DFT results

Within DFT (LDA), a (101)-oriented surface of YNi₂Cu₄ [I4/mmm, tetragonal] (11.3 Å film) is found to have a calculated bandgap of 0.00 eV.

FeW7B4 [Amm2] (far pair) was studied in PBEsol+DMFT, where its highest long-lived on-site d-electron moment in the paramagnetic (PM) phase equals 0.822 μB and its largest unscreened (instantaneous) d-shell local moment equals 1.960 μB.

Rb2LiSb [Cmcm] was studied in DFT-PBEsol, where its median energy of optical excitations equals 2.643 eV.

A neutral Mg-on-Al antisite (8-fold site) in SrMgInAl2 [Imm2] (25-atom cell) was studied in DFT (r2SCAN), where its mean outward relaxation of the nearest neighbours around the defect equals 0.026 Å and its largest atomic shift in the host crystal equals 0.078 Å.

The (001) surface of LaSn [Cmcm] (11.0 Å film) was studied in hybrid DFT (HSE06), where its calculated bandgap equals 0.00 eV.

The Sr(I)⁰ defect in KSrBrI₂ [Cmcm, orthorhombic] (30-atom cell, from the pure elements) was studied in vdW-DF2 (remark: doubtful: it includes the strain energy of another functional's geometry), where its formation energy E_f equals 5.31 eV.

Within hybrid DFT (HSE06), an ultrathin sheet of Cu₂CrSe₄ [I4̄2m, tetragonal] (2 layers) is found to have a CBM depth below vacuum of 4.48 eV.

Within hybrid DFT (HSE06), a (110)-oriented surface of Nb₂IrPd [P4/mmm, tetragonal] (6.0 Å film) (remark: doubtful: it includes the strain energy of another functional's geometry) is found to have an E_surf of 2.42 J/m2.

Within hybrid DFT (HSE06), Y2ScN3 [Immm] is found to have a calculated largest E_g near the Fermi energy of 1.024 eV and a calculated energy of the lowest unoccupied state relative to the highest occupied state of 1.024 eV.

AuCu₂Zn [I4/mmm, tetragonal] was studied in DFT-PBEsol, where its average volume per atom equals 13.3 Å3/atom.

RhPt₃Sb₈ [R3̄, rhombohedral] was studied in PET-OMat-S (machine-learned potential), where its bulk modulus equals 106 GPa.

Within r²SCAN+rVV10, the V(W)⁰ defect (site 1 of 2) in TaW₂SnS₈ [P3m1, trigonal] (36-atom cell) is found to have a mean outward relaxation of the nearest neighbours around the defect of 0.087 Å and a largest atomic shift in the host crystal of 0.329 Å.

Within DFT (r2SCAN), the Mg(Zn) defect in Sr₃ZnN [R3̄m, rhombohedral] (1 in 7) is found to have a ΔE_sub of 0.24 eV.

A (100)-oriented surface of NpAsTe [P4/nmm, tetragonal] (8.1 Å film) was studied in DFT-PBEsol, where its workfunction equals 3.99 eV.

Within vdW-DF2, BaCaMgAu₂ [I4̄m2, tetragonal] is found to have an electronic density of states near the Fermi level (within about 0.4 eV) of 0.616 states/eV per atom.

Within r²SCAN+SOC, a (112̄0)-oriented surface of BaMgCu₂ [R3̄m, rhombohedral] (9.0 Å film) is found to have a workfunction of 2.90 eV.

Within rVV10, Hf₂ZrSnS₈ [C2/m, monoclinic] is found to have a heat of formation of -1.37 eV per atom.

Within DFT (r2SCAN), Ga₃TeSeS [Cm, monoclinic] is found to have an average electron effective mass of 0.20 m_0.

Within r²SCAN-L, Ti substituting for Ta in 1T-TaS2 [P-3m1] (1 in 9) (remark: doubtful: it includes the strain energy of another functional's geometry) is found to have a ΔE_sub of -1.11 eV.

A neutral Zr vacancy in ZrPd5As [P4/mmm] (28-atom cell) was studied in TM, where its electronic density of states near the Fermi level (within about 0.4 eV) equals 0.304 states/eV per atom.

LaPdSi [I4₁md, tetragonal] was studied in DFT-PBEsol, where its unit-cell parameter a equals 4.231 Å and its unit-cell edge length c equals 14.53 Å.

Within hybrid DFT (HSE06), CaMg₂LaAg₄ [R3̄m, rhombohedral] is found to have an electronic density of states near the Fermi level (within about 0.4 eV) of 0.477 states/eV per atom.

Within DFT (r2SCAN), the v(N)⁰ defect in V₃GaN [Cmcm, orthorhombic] (30-atom cell) is found to have a mean outward relaxation of the nearest neighbours around the defect of -0.044 Å and a largest atomic shift in the host crystal of 0.270 Å.

Within PBEsol+DMFT, FeTa₂O₆ [C2/m, monoclinic] is found to have a highest long-lived on-site d-electron moment in the paramagnetic (PM) phase of 3.862 μB and a largest unscreened (instantaneous) d-shell local moment of 3.883 μB.

The P(As)⁰ defect in InGaPAs [P4̄m2, tetragonal] (32-atom cell, from the pure elements) was studied in vdW-DF-cx (remark: doubtful: it includes the strain energy of another functional's geometry), where its formation energy E_f equals -0.09 eV.

Within N12, a (112̄0)-oriented surface of Sr₂Ag₂PBi [P3m1, trigonal] (9.3 Å film) is found to have an IP of 3.46 eV.

Within DFT (LDA), HfZrNb₂Si₂ [I4mm, tetragonal] (remark: doubtful: it includes the strain energy of another functional's geometry) is found to have a heat of formation of -0.76 eV per atom.

The Srᵢ⁰ defect in SrAg₃Ga₂ [P6/mmm, hexagonal] (36-atom cell, from the pure elements) was studied in DFT-PBEsol, where its formation energy E_f equals 1.95 eV.

Ni₃CuAl₆ [P3m1, trigonal] was studied in DFT-PBEsol, where its bulk modulus equals 136 GPa.

Within SevenNet-0 (machine-learned potential), Sr2MgZnBi4 [I-4m2] is found to have a c44 of 7.52 GPa, a Poisson's ratio from the Hill-averaged bulk and shear moduli of 0.328, a longitudinal sound speed in the polycrystalline material of 2.315 km s⁻¹, an aggregate shear-wave velocity V_S of 1.171 km s⁻¹ and an elastic Debye temperature θ_D of 123.5 K.

A (101̄1)-oriented surface of RhPd₄ [R3̄m, rhombohedral] (9.4 Å film) was studied in hybrid DFT (HSE06), where its electronic density of states near the Fermi level (within about 0.2 eV) equals 1.029 states/eV per atom.

Within hybrid DFT (HSE06), the Ti(Ru)⁰ defect in Ti₂RuPt₅ [Pbam, orthorhombic] (32-atom cell) is found to have an electronic density of states near the Fermi level (within about 0.4 eV) of 0.415 states/eV per atom.